First-principles data

| Compound | Symmetry | Functional | Result |
|---|---|---|---|
| TiRh6In5 | Cmmm | DFT (r2SCAN) | number of 5p electrons per indium atom in filled states 2.1; barycentre of the filled part of the In 5p band referenced to the Fermi energy -4.11 eV |
| monoclinic YCl3·6H2O | P2/c | hybrid DFT (HSE06) | calculated band-gap energy 7.05 eV |
| monoclinic sodium octafluorotantalate (Na3TaF8) | C2/c | DFT (r2SCAN) | elastic tensor component C11 80.9 GPa; elastic tensor component C12 35.7 GPa; elastic tensor component C13 35.8 GPa; elastic tensor component C22 75.1 GPa; elastic tensor component C23 36.7 GPa; elastic tensor component C33 85.4 GPa |
| tetragonal La2Pd4Pt2B | I4/mmm | DFT (r2SCAN) | electronic density of states N(EF) with SO coupling 0.45 per eV per atom |
| hexagonal Sc2SeS | P6_3/mmc | DFT (r2SCAN) | avg. Bader charge (Sc) 1.59 e; avg. Bader charge (Se) -1.44 e; avg. Bader charge (S) -1.75 e |
| Nb4N5 | I4/m | DFT (r2SCAN) | maximum ρλ over the transport axes 35.0 ×10⁻¹⁶ Ω m² |
| tetragonal Ti2Cu4GaAl | P4/mmm | DFT (r2SCAN) | E_f -0.30 eV/atom |
| tetragonal La2Ir3CuGe4 | P-4m2 | DFT (r2SCAN) | number of 5d electrons per lanthanum atom in filled states 2.2; barycentre of the filled part of the La 5d band referenced to the Fermi energy -2.78 eV; number of 4f electrons per lanthanum atom in filled states 0.2; barycentre of the filled part of the La 4f band referenced to the Fermi energy -1.92 eV; number of 5d electrons per iridium atom in filled states 8.1; barycentre of the filled part of the Ir 5d band referenced to the Fermi energy -2.84 eV |
| AuAlSn | P4/nmm | DFT (r2SCAN) | real part of the dielectric function at 633 nm -22; ε″(633 nm) 30 |
| SmMn6Ge6 | P6/mmm | DFT (r2SCAN) | g(EF) 0.29 per eV per atom |
| hexagonal moly disulfide (MoS2) | P6_3/mmc | r2SCAN+rVV10 | Bader volume averaged over Mo sites 12.4 Å³; Bader volume averaged over S sites 23.4 Å³ |
| trigonal CaYPd2P2 | P-3m1 | DFT (r2SCAN) | interband contribution to ε2 at 0.5 eV 15; interband contribution to ε2 at 0.75 eV 15; interband contribution to ε2 at 1 eV 7.0; interband contribution to ε2 at 1.25 eV 9.1; interband contribution to ε2 at 1.5 eV 14; interband contribution to ε2 at 2 eV 15 |
| tetragonal Ti3Co2Pd | P4/mmm | DFT (r2SCAN) | g(EF) 0.71 per eV per atom |
| trigonal Sb2Br9 | P-3m1 | r2SCAN+rVV10 | g(EF) 0.27 per eV per atom |
| hexagonal TlCuTe | P-6m2 | r2SCAN+rVV10 | cell volume per atom 27.2 Å3/atom |
| monoclinic CaFe2Si4O12 | C2 | r2SCAN+U shifted to the HSE06 gap | n (λ = 589 nm, E at 3° to c) 1.77; refractive index along the b axis at 589 nm 1.80; refractive index at 589 nm nearly parallel to a* 1.82 |
| tetragonal Ti2Fe3 | I4/mmm | DFT (r2SCAN) | number of 3d electrons per titanium atom in filled states 2.9; barycentre of the filled part of the Ti 3d band referenced to the Fermi energy -1.96 eV; number of 3d electrons per iron atom in filled states 6.8; barycentre of the filled part of the Fe 3d band referenced to the Fermi energy -2.11 eV |
| monoclinic Ho2Cr2C3 | C2/m | DFT (r2SCAN) | elastic tensor component C44 59.2 GPa; elastic tensor component C55 93.0 GPa; elastic tensor component C66 100 GPa; elastic tensor component C15 -33.5 GPa; elastic tensor component C25 11.8 GPa; elastic tensor component C35 27.7 GPa |
| orthorhombic MgPd3Au2 | Cmmm | DFT (r2SCAN) | real part of the dielectric function at 633 nm -5.1; ε″(633 nm) 18 |
| Ni3Cu2 | R-3m | DFT (r2SCAN) | EFG tensor eigenvalue Vzz for Cu -0.49 ×10²¹ V/m²; electric field gradient asymmetry η at the copper nucleus 0.00; absolute value of the nuclear quadrupole coupling constant of copper 2.60 MHz; highest nuclear quadrupole resonance frequency of copper 1.30 MHz |
| trigonal Ac2TeSF2 | P-3m1 | r2SCAN shifted to the HSE06 gap + spin-orbit coupling | calculated absorption onset energy minus bandgap 0.28 eV; threshold energy for direct absorption of 10 per micrometer 3.56 eV; 589 nm absorption coefficient due to k-conserving transitions 0.36 per μm; maximum theoretical PV efficiency for a 0.5-micrometer-thick absorber (direct absorption only) 15.2 % |
| Li2Hf(BO3)2 | P-3 | r2SCAN+rVV10 | avg. Bader charge (Li) 0.91 e; avg. Bader charge (Hf) 2.80 e; avg. Bader charge (B) 2.41 e; avg. Bader charge (O) -1.57 e |
| triclinic C13H10AgF3N4O3S | P-1 | r2SCAN+rVV10 | number of 2p electrons per nitrogen atom in filled states 3.4; centroid of the occupied N 2p PDOS (E_VBM = 0) -4.68 eV; number of 1s electrons per hydrogen atom in filled states 0.7; centroid of the occupied H 1s PDOS (E_VBM = 0) -6.49 eV; number of 3p electrons per sulfur atom in filled states 1.4; centroid of the occupied S 3p PDOS (E_VBM = 0) -6.93 eV |
| trigonal CdThTeO6 | P-31c | DFT (r2SCAN) | conduction-band effective mass parallel to the ab plane 0.56 m0; effective electron mass in the c direction 0.62 m0 |